First-principles data

LAK on r²SCAN geometries run on In-Zn-O in the amorphous phase (In:Zn at. ratio 1:5), H atom (neighbours Zn at 1.66 Å (which has 3 O), Zn at 1.76 Å (4 O), Zn at 2.22 Å (4 O); nearest O at 2.39 and 2.55 Å) at interstitial H (charge -1; as H on metal; nearest metals Zn at 1.7 Å, Zn at 1.8 Å, Zn at 2.2 Å, Zn at 2.7 Å and Zn at 2.7 Å) (remark: such values missed their lab check, which had only other elements; a learned potential made the glass; usually not the lowest form at this charge) finished: quadrupolar coupling C_Q(²H) = 0.049 MHz, EFG asymmetry parameter η = 0.61
HSE06 on r²SCAN geometries run on In-Ga-O in the amorphous phase (In:Ga at. ratio 1:2), H atom (neighbours Ga at 1.63 Å (which has 4 O), Ga at 1.74 Å (4 O); nearest O at 2.28 and 2.47 Å) at an O vacancy holding one H (charge +1; as H on metal; the missing O was bonded to 3 Ga; nearest metals Ga at 1.7 Å, Ga at 1.9 Å, Ga at 2.2 Å, In at 3.2 Å and Ga at 3.7 Å) (remark: such values missed their lab check, which had only other elements; a learned potential made the glass; includes a lasting rearrangement of the glass) finished: quadrupolar coupling C_Q(²H) = 0.064 MHz, EFG asymmetry parameter η = 0.68
r²SCAN run on In-Ga-O in the amorphous phase (In:Ga at. ratio 1:1), H atom (neighbours Ga at 1.65 Å (which has 3 O), Ga at 1.75 Å (4 O); nearest O at 2.49 and 2.52 Å; H at 2.28 Å) at an O vacancy holding two H (charge 0; as two H on metals; the missing O was bonded to 3 Ga; nearest metals Ga at 1.6 Å, Ga at 2.1 Å, Ga at 2.4 Å, In at 3.3 Å and Ga at 3.4 Å) (remark: such values missed their lab check, which had only other elements; a learned potential made the glass; includes a lasting rearrangement of the glass) finished: quadrupolar coupling C_Q(²H) = 0.098 MHz, EFG asymmetry parameter η = 0.05
HSE06 on r²SCAN geometries run on Ga-Zn-O in the amorphous phase (Ga:Zn at. ratio 2:1), H atom (neighbours Ga at 1.56 Å (which has 3 O); nearest O at 2.75 and 2.75 Å) at an O vacancy holding two H (charge 0; as two H on metals; the missing O was bonded to 2 Ga and 1 Zn; nearest metals Ga at 2.0 Å, Zn at 2.0 Å, Ga at 2.3 Å, Ga at 3.2 Å and Ga at 3.2 Å) (remark: such values missed their lab check, which had only other elements; a learned potential made the glass) finished: quadrupolar coupling C_Q(²H) = 0.077 MHz, EFG asymmetry parameter η = 0.03
LAK on r²SCAN geometries run on amorphous Ga-Zn oxide (Ga:Zn = 1:2), H atom (of a hydroxyl; nearest O at 0.970 and 2.21 Å; its O has Ga at 1.96 Å (which has 6 O), Zn at 2.07 Å (4 O)) at interstitial H (charge -1; as a hydroxyl; nearest metals Ga at 2.4 Å, Ga at 2.6 Å, Zn at 2.6 Å, Zn at 2.8 Å and Zn at 3.0 Å) (remark: such values missed their lab check, which had only other elements; a learned potential made the glass; metals trap two of the electrons, and in HSE06 such forms are almost never as stable as charge +1) finished: quadrupolar coupling C_Q(²H) = 0.286 MHz, EFG asymmetry parameter η = 0.02